Computed values

Compound & Space group & System & Functional & Remark & Result \\
\hline
MgO2 & Pa-3 & Bi substituting for Mg, 1 in 16 & PBEsol & - & total spin moment per cell 1 μ_B; highest spin magnetic moment among all atomic sites 0.432 μ_B \\
A-site-ordered perovskite CaCu$_{3}$Mn$_{4}$O$_{12}$ & - & Bi$_{\mathrm{Mn}}$ center, 1 in 8 & r²SCAN+rVV10 & doubtful: the moment doesn't fit the electron count, so bands are partly filled on this k-mesh & total spin moment per cell 27.88 μ_B; highest spin magnetic moment among all atomic sites 2.927 μ_B \\
chalcopyrite zinc germanium arsenide & - & Ta$_{\mathrm{Ge}}$ center, 10% Ta & r²SCAN+D3(BJ)-ATM & - & total spin moment per cell 1 μ_B; highest spin magnetic moment among all atomic sites 0.521 μ_B \\
InGa$_{2}$As$_{2}$Sb & I-4m2, no. 119 & Mg$_{\mathrm{Ga}}$ center, 1 in 10 & TM & doubtful & total spin moment per cell 0.247 μ_B; highest spin magnetic moment among all atomic sites 0.028 μ_B \\
Na$_{2}$TaBiO$_{6}$ & R3, no. 146 & Ge$_{\mathrm{Bi}}$ center, 1 in 4 & PBEsol & doubtful & total spin moment per cell 0.333 μ_B; highest spin magnetic moment among all atomic sites 0.034 μ_B \\
Ag2HfCl6 & - & neutral Hf vacancy in a sheet, 36-atom cell & PBEsol & - & total spin moment per cell 4 μ_B; highest spin magnetic moment among all atomic sites 0.254 μ_B \\
Mg3CdZn4O8 & C2 & Ni substituting for Zn (site 1 of 3), 1 in 8 & rev-vdW-DF2 & - & total spin moment per cell 2 μ_B; highest spin magnetic moment among all atomic sites 1.536 μ_B \\
Fe3Ge & Pm-3m & Cu substituting for Ge, 1 in 8 & r2SCAN & doubtful & total spin moment per cell 60.91 μ_B \\
Ca2Al2O5 & Ima2 & Mo substituting for Al (6-fold site), 1 in 8 & r²SCAN+D3(BJ)-ATM & - & total spin moment per cell 3 μ_B; highest spin magnetic moment among all atomic sites 1.770 μ_B \\
Fe$_{4}$NiGa$_{2}$ & R-3m, no. 166 & neutral C$_{\mathrm{i}}$ center, 28-atom cell & r2SCAN & doubtful & total spin moment per cell 38.96 μ_B \\
Cd$_{2}$ZnS$_{2}$Se & P3m1, no. 156 & neutral F$_{\mathrm{i}}$ center, 24-atom cell & LDA & doubtful & total spin moment per cell 0.000 μ_B; highest spin magnetic moment among all atomic sites 0.000 μ_B \\
barium bromide (BaBr$_{2}$) & P31m, no. 157 & neutral H$_{\mathrm{i}}$ center, 27-atom cell & PBEsol & - & total spin moment per cell 1 μ_B; highest spin magnetic moment among all atomic sites 0.219 μ_B \\